With PBEsol ΔSCF on r2SCAN+rVV10 geometries, we obtain for a surface Ru atom (bonded to H and 9 Ru, and to Ge of the adsorbate; 0.1 Å above the adsorbate-free surface's top heavy atom; one of 3 alike) beside reacted GeH4 (split into GeH (on Ru) and 3 × H (on Ru)) on pristine Ru(0001) (θ = 0.99 nm⁻²) (remark: its lab check passed, but had no case like this; other products may be lower) a Ru 3d5/2 binding energy (referenced to the Fermi level, calibrated to one measured line) of 279.66 eV and a Ru 3d5/2 binding energy shift relative to the substrate peak of -0.33 eV. Calculations on a Ru atom (bonded to 4 O) of gaseous ruthenium tetroxide (RuO4) (free molecule) with PBEsol ΔSCF on r2SCAN+rVV10 geometries (remark: its lab check passed, but lacked some of these elements; its calibration, in a metal, may not carry over; functionals disagree widely; less sure for a transition metal in a compound) yield a Ru 3d5/2 ionization potential (IP, relative to vacuum, aligned to one experimental line) of 294.84 eV. With PBEsol ΔSCF on r2SCAN+rVV10 geometries, we obtain for a surface Ru atom (bonded to 6 Al and 4 Ru, and to Ti of the adsorbate; 0.1 Å below the adsorbate-free surface's top heavy atom) beside reacted TiCl4 (split into Cl3Ti (on Al and Ru) and Cl (on Al and Ru)) on clean RuAl(110) surface (θ = 1.00 nm⁻²) (remark: its lab check passed, but had no case like this; its calibration, in a metal, may not carry over; other products may be lower) a Ru 3d5/2 binding energy (referenced to the Fermi level, calibrated to one measured line) of 279.12 eV. Calculations on a Ru atom (in C9H10O2Ru; bonded to 8 C) of reacted RuCpEt(CO)2 (inserted into a surface Si-N bond) on a-Si3N4 with 4.3 NH2 sites and 4.3 NH sites per nm² of surface (θ = 0.86 nm⁻²) with PBEsol ΔSCF on r2SCAN+rVV10 geometries (remark: its lab check passed, but had no case like this; one small patch, and a learned potential made the glass; the surface is metastable, as it has a lower form; its calibration, in a metal, may not carry over; other products may be lower; less sure for a transition metal in a compound) yield a Ru 3d5/2 core ionization energy (relative to the vacuum level of the surface with no adsorbate, calibrated using one experimental peak) of 284.36 eV.